Computed values

[PBEsol] otherwise H-covered Si(110), band of the symmetric Si-H stretch of SiH3 bonded to Ge (2 modes per cell) at the reacting site after the step Si2H6(g) → SiH3* + SiH3* (at two bonded surface atoms (bare Ge and bare Ge)), 1.3 nm² cell (remark: not checked against measurements; the product may have lower forms; rough, from few k-points): integrated IR absorption intensity per cell, summed over both in-plane polarisations = 33 km/mol
[PBEsol] a-SiO2 (4.1 OH/nm²), band of the antisymmetric C-H stretch of CH3 bonded to N (the lower in wavenumber of 2 such; 4 modes per cell) at the reacting site before the step O-H* + O-Hf(C5H5)(NMe2)2* → (O)2Hf(C5H5)(NMe2)* + HNMe2 (earlier: HfCp(NMe2)3 binds at O-H and loses NMe2 as HNMe2), 1.5 nm² cell (remark: not checked against measurements; one small patch, and a learned potential made the glass): per-cell infrared absorption intensity for light polarized normal to the surface = 26 km/mol